Calculated properties

## reaction Si2Cl6* → 2 SiCl3* on Ni-terminated δ-Ni2Si(100) (axes b < a < c)
RPBE//rev-vdW-DF2 results
remark: only an estimate, as no saddle converged; the reactant is unbound in this method, so this means little
activation barrier from the adsorbed reactant: 0.57 eV

## splitting of adsorbed Ta(NH)Br into adsorbed TaNBr and one hydrogen adatom on the nitrogen-terminated (101̄1) plane of epsilon-phase TaN
optB88-vdW//rev-vdW-DF2 results
remark: the same calculation in rev-vdW-DF2 missed its lab check
activation barrier from the adsorbed reactant: 0.88 eV

## reaction Mo(cyclo[CCHCHCHCH])(Cp)* → Mo(Cp)* + cyclo[CCHCHCHCH]* on Mo(321)
RPBE//rev-vdW-DF2 results
activation barrier from the adsorbed reactant: 0.26 eV

## F-transfer step from adsorbed SiF₃ to the Rh(211) surface, SiF₃* → SiF₂* + F*
r²SCAN+rVV10//rev-vdW-DF2 results
remark: the same calculation in rev-vdW-DF2 missed its lab check; the slab's lower magnetic state isn't used
activation barrier from the adsorbed reactant: 0.72 eV

## bond scission in MoO(HCl)N* to give MoON* and HCl* on a β-Mo₂N(001) slab terminated by Mo and N atoms
optB88-vdW//rev-vdW-DF2 results
remark: the same calculation in rev-vdW-DF2 missed its lab check
activation barrier from the adsorbed reactant: 0.52 eV

## the reaction Ni(CH3NC(CH3)NCH2)(Me-amd)* → Ni(Me-amd)* + CH3NC(CH3)NCH2* on Ni/Si-terminated NiSi(111), Me-amd: N,N'-dimethylacetamidinate
RPBE//rev-vdW-DF2 results
remark: the barrier may be far too high, as the path may not begin at the reactant's lowest pose
activation barrier from the adsorbed reactant: 0.81 eV

## reaction cyclo[C(CH3)N(CH3)SiHN(CH3)]* → SiHN(C(CH3)(NCH3))(CH3)* on Ir(111)
RPBE//rev-vdW-DF2 results
activation barrier from the adsorbed reactant: 0.81 eV

## the reaction SiClI2* → SiClI* + I* on Si-terminated tetragonal MoSi2(112)
rev-vdW-DF2 results
remark: this method missed its lab check
activation barrier from the adsorbed reactant: 0.03 eV

## reaction Al(Me-amd)(CH3)2* → Al(Me-amd)(CH3)* + CH3* on Ni(111), Me-amd: N,N'-dimethylacetamidinate
RPBE//rev-vdW-DF2 results
remark: the reactant is unbound in this method, so this means little
activation barrier from the adsorbed reactant: 0.23 eV

## the reaction C2H5* → CH3CH* + H* on Si-terminated NbSi2(10-12)
optB88-vdW//rev-vdW-DF2 results
remark: the same calculation in rev-vdW-DF2 missed its lab check
activation barrier from the adsorbed reactant: 0.87 eV

## CHOH* → HCO* + H* on C49 TiSi₂(021) (Si-terminated, a < c < b setting)
RPBE//rev-vdW-DF2 results
activation barrier from the adsorbed reactant: 0.40 eV

## the reaction SiI2OH* → SiIOH* + I* on Si-terminated Mo3Si(110)
r²SCAN+rVV10//rev-vdW-DF2 results
remark: the same calculation in rev-vdW-DF2 missed its lab check
activation barrier from the adsorbed reactant: 0.16 eV